{"formula": "cubic In₂O₃", "case": "complex formed by a molybdenum atom occupying an indium lattice site and the oxygen self-interstitial, C1 geometry, q = +3", "xc": "PBEsol at r²SCAN's lattice", "remark": "the defect has a further local mode, which wasn't calculated", "bond length O-O (at the defect) [Å]": 1.440}
{"formula": "monoclinic Ga₂O₃", "case": "complex formed by a titanium atom occupying a gallium lattice site and the oxygen self-interstitial, +1 charge state, on 6-fold gallium and 3-fold oxygen sites, in C1 symmetry", "xc": "PBEsol at r²SCAN's lattice", "bond length O-O (at the defect) [Å]": 1.495}
{"formula": "amorphous InGaZnO4 with 6.9 OH per nm²", "case": "O atom (bonded to O and Ga of the surface) of adsorbed atomic O, coverage 0.86 per nm²", "xc": "r²SCAN+rVV10", "remark": "one small patch, and a learned potential made the glass; the surface is metastable, as it has a lower form; a bond of the surface opens", "bond length O-O (to the surface) [Å]": 1.49, "bond length O-Ga (to the surface) [Å]": 1.87, "height above the adsorbate-free surface's top heavy atom [Å]": 0.3}
{"formula": "α-cristobalite SiO₂(101) with 4.9 Q³ silanols/nm²", "case": "O atom (in Cl2HHfO2; bonded to O and Hf; accepting an H bond from O) of the adsorbed product of the step O-HfCl3* + H2O2 → O-HfCl2(OOH)* + HCl (earlier: HfCl4 binds at O-H and loses Cl as HCl), at a coverage of 0.61/nm²", "xc": "r²SCAN+rVV10", "remark": "the product may have lower forms", "bond length O-O [Å]": 1.48, "bond length O-Hf [Å]": 2.04, "hydrogen-bond length from H to its acceptor (accepted from O) [Å]": 1.86, "height above the adsorbate-free surface's top heavy atom [Å]": 1.4}
{"formula": "bare GaAs (110) substrate", "case": "O atom (in O2; bonded to O, and to As of the surface) of reacted O3 (split into O2 (on As and Ga) and O (on Ga)), at a coverage of 0.74/nm²", "xc": "r²SCAN+rVV10", "remark": "other products may be lower", "bond length O-O [Å]": 1.50, "bond length O-As (to the surface) [Å]": 1.87, "height above the adsorbate-free surface's top heavy atom [Å]": 2.0}
{"formula": "bare Cu(111)", "case": "O atom (in O2; bonded to O, and to 2 Cu of the surface) of reacted O3 (split into O2 (on Cu) and O (on Cu)), coverage 1.14 per nm²", "xc": "r²SCAN+rVV10", "remark": "other products may be lower", "bond length O-O [Å]": 1.45, "shortest bond length O-Cu (to the surface) [Å]": 1.95, "longest bond length O-Cu (to the surface) [Å]": 1.96, "height above the adsorbate-free surface's top heavy atom [Å]": 1.5}
{"formula": "bare monoclinic HfO2(-111)", "case": "surface O atom (bonded to O and 3 Hf; 2.2 Å below the adsorbate-free surface's top heavy atom) beside reacted F2 (split into 2 × F (on Hf)), coverage 0.76 per nm²", "xc": "r²SCAN+rVV10", "remark": "other products may be lower", "bond length O-O [Å]": 1.47, "shortest bond length O-Hf [Å]": 2.19, "longest bond length O-Hf [Å]": 2.31}
{"formula": "amorphous Si3N4 with 4.3 NH2 and 4.3 NH per nm²", "case": "O atom (in O2; bonded to O, and to Si of the surface) of reacted O2 (split into O (on N) and O (on Si)), coverage 0.86 per nm²", "xc": "r²SCAN+rVV10", "remark": "one small patch, and a learned potential made the glass; the surface is metastable, as it has a lower form; other products may be lower", "bond length O-O [Å]": 1.62, "bond length O-Si (to the surface) [Å]": 1.67, "height above the adsorbate-free surface's top heavy atom [Å]": -0.6}
{"formula": "amorphous Al₂O₃ with 7.2 OH groups/nm²", "case": "surface O atom (bonded to O and 2 Al; 1.9 Å below the adsorbate-free surface's top heavy atom) beside reacted XeF2 (split into Xe (with no bond to the surface) and 2 × F (on Al)), at a coverage of 0.90/nm²", "xc": "r²SCAN+rVV10", "remark": "one small patch, and a learned potential made the glass; the surface is metastable, as it has a lower form; other products may be lower", "bond length O-O [Å]": 1.46, "shortest bond length O-Al [Å]": 1.94, "longest bond length O-Al [Å]": 1.97}
{"formula": "(111) face of TiN with a full O adlayer, one-third H-capped, occupying the positions of the missing next N layer", "case": "O atom (in O2; bonded to O, and to Ti of the surface; one of 2 alike) of reacted O3 (split into O (on Ti) and O2 (on Ti)), at a coverage of 1.08/nm²", "xc": "r²SCAN+rVV10", "remark": "an idealized termination; other products may be lower", "bond length O-O [Å]": 1.45, "bond length O-Ti (to the surface) [Å]": 1.84, "height above the adsorbate-free surface's top heavy atom [Å]": 2.5}
{"formula": "clean (111) surface of aluminum", "case": "O atom (bonded to O, and to Al of the surface; one of 2 alike) of intact adsorbed O3, at a coverage of 0.91/nm²", "xc": "r²SCAN+rVV10", "remark": "at best metastable, as a reacted form is lower", "bond length O-O [Å]": 1.47, "bond length O-Al (to the surface) [Å]": 1.83, "height above the adsorbate-free surface's top heavy atom [Å]": 1.8}
{"formula": "clean (111) surface of iridium", "case": "O atom (bonded to O, and to Ir of the surface; one of 2 alike) of intact adsorbed O2, at a coverage of 0.98/nm²", "xc": "r²SCAN+rVV10", "bond length O-O [Å]": 1.39, "bond length O-Ir (to the surface) [Å]": 1.96, "height above the adsorbate-free surface's top heavy atom [Å]": 2.0}